Calculated properties

compound	space group	system	functional	remark	result
Ag3Cu2NiSn2	P-4m2	Au substituting for Ni, 1 in 4	SevenNet-l3i5 (machine-learned potential)	-	ΔE_sub -0.25 eV
Ti₂CoCu	P4mm	-	PBEsol+DMFT	-	maximum long-time d-shell magnetic moment in the paramagnetic phase 0.490 μ_B; largest instantaneous d-shell magnetic moment 1.669 μ_B
Heusler NbCo2Al	Fm-3m	Cu substituting for Co, 25% Cu	r2SCAN+rVV10	-	average DOS within approximately ±0.4 eV of the Fermi level 0.367 states/eV per atom; spin polarisation of the electronic states near the Fermi level -12.31 %; net spin magnetisation per cell 2.881 μ_B; maximum spin magnetic moment on a single atom 1.387 μ_B
Zr₃Se	-	thin film exposing the (110) face, about 8 Å thick, with Hf for the outermost Zr	mTASK	-	WF 2.54 eV
Li₆Sn₂SiF₁₈	P3	-	SevenNet-l3i5+D3(BJ) (machine-learned potential)	-	ΔE_mix vs. P321 Li₂SnF₆ and P321 Li₂SiF₆ 6.956 meV per atom
BeZnTe₂	P3m1	neutral antisite Te on the Zn sublattice (Te_Zn), 36-atom cell, from the pure elements	r2SCAN+D4	-	ΔEf 3.41 eV
MgLaNi₂Si₂(11-20) surface	P-3m1	6.1 Å film	r²SCAN	-	surface formation energy 1.43 J/m2
HfSSe	-	two-dimensional structure	LDA	-	E_vac − E_CBM 5.38 eV
Fe₃CoPtNi₅	Pm	-	EAM (force field)	-	incompressibility 166 GPa
Ti₂TaMo₃(110) surface	P4mm	4.4 Å film	EAM (force field)	-	surface formation energy 1.83 J/m2
CoTeO₃(001) surface	Pnma	7.9 Å film	HISS	not the ground state	maximum spin magnetic moment on a single atom 2.713 μ_B
RuCo₄Cu₉	P-6m2	substitutional Rh on the Co site (Rh_Co) (site 1 of 2), 8.33% Rh	GGA-PBEsol	-	average DOS within approximately ±0.4 eV of the Fermi level 0.856 states/eV per atom; spin polarisation of the electronic states near the Fermi level -43.27 %; net spin magnetisation per cell 17.21 μ_B; maximum spin magnetic moment on a single atom 1.630 μ_B
UGe₃(111) surface	Pm-3m	7.2 Å film	PBEsol+SOC	-	average DOS within approximately ±0.2 eV of the Fermi level 1.869 states/eV per atom
CaFeIrP₂(100) surface	I-4m2	3.9 Å film	PBEsol+DMFT	doubtful: the cells may differ in a second way, such as a distortion that only some of them made, so their differences needn't come from the stated change	maximum long-time d-shell magnetic moment in the paramagnetic phase 1.745 μ_B; largest instantaneous d-shell magnetic moment 2.195 μ_B; mass enhancement factor 4.217
Ti₃Ag₂	I4/mmm	-	LDA	-	average DOS within approximately ±0.4 eV of the Fermi level 1.120 states/eV per atom
Rb₂MnI₆(111) surface	Fm-3m	6.4 Å film	HSE06	-	E_vac − E_CBM 5.61 eV
chalcopyrite CdSnAs2	I-42d	Ni substituting for Sn, 1 in 8	r²SCAN	-	calculated E_LUMO − E_HOMO 0.000 eV
NiTeS₂(11-20) surface	R-3m	5.1 Å film	GGA-PBEsol	-	WF 5.00 eV
LaCrCl₅F	I4mm	-	HSE06	doubtful	orientationally averaged effective hole mass (harmonic average) 1.462 mₑ
Ti₂WCu	P4/mmm	-	EAM (force field)	doubtful: it relaxed to a cell whose proportions differ from the given one's by over 8%; without LO-TO splitting	highest optical phonon frequency at Γ 255 cm-1
FeCo3Ni3	P63/m	neutral Fe-on-Ni antisite, 28-atom cell, from the pure elements	GGA-PBEsol	-	ΔEf 0.45 eV
LiCuAg2Cl4	I-42m	-	PBEsol+U	-	electron band mass 0.36 mₑ
Te2SeSO8	Cm	-	HSE06	doubtful: it includes the strain energy of another functional's geometry	ΔE_mix vs. Ima2 TeSO₄ and Ima2 TeSeO₄ -0.497 meV per atom
Sc5IrIn4	P4/mmm	-	r²SCAN	-	θD from the mean sound velocity 309.9 K
Ti₈Ru₅Ir	P1	-	HSE06	doubtful: the average over energy may be far from the value at the Fermi level itself, and can even change the other way	average DOS within approximately ±0.4 eV of the Fermi level 0.520 states/eV per atom
TaMo5	P-3m1	(10-10) surface, 7.7 Å film	GGA-PBEsol	-	surface formation energy 3.37 J/m2
AlGa3P2As2	I4/mmm	-	MACE-MPA-0 (machine-learned potential)	-	shear modulus (VRH average) 41.57 GPa; polycrystalline Young's modulus (Hill) 107.4 GPa; Hill-averaged Poisson ratio 0.292; polycrystalline P-wave velocity 5.191 km s⁻¹; S-wave velocity of the polycrystalline material 2.815 km s⁻¹; θD from the mean sound velocity 358.7 K
zircon-type ScAsO₄(110) surface	-	4.8 Å film	GGA-PBEsol	-	valence band maximum below the vacuum level 7.87 eV
NiAl5	-	(110) film, about 8 Å thick, with Cu for the outermost Al	GGA-PBEsol	-	average DOS within approximately ±0.2 eV of the Fermi level 0.414 states/eV per atom
Ca₂Au₂PSb	P3m1	neutral P monovacancy (V_P), 24-atom cell, from the pure elements	r²SCAN	-	ΔEf 2.11 eV
AuAg₄	R-3m	-	GGA-PBEsol	-	average DOS within approximately ±0.2 eV of the Fermi level 0.261 states/eV per atom; shear modulus (VRH average) 35.90 GPa; polycrystalline Young's modulus (Hill) 98.66 GPa; single-crystal elastic constant C11 199.0 GPa; single-crystal elastic constant C12 107.8 GPa; single-crystal elastic constant C13 91.39 GPa
SrMg2Zn2	I4/mmm	(100) surface, 8.8 Å film	GGA-PBEsol	-	surface formation energy 0.81 J/m2